NaPtBi (P213)
functional: r²SCAN
magnetization M: 0.00 μB/atom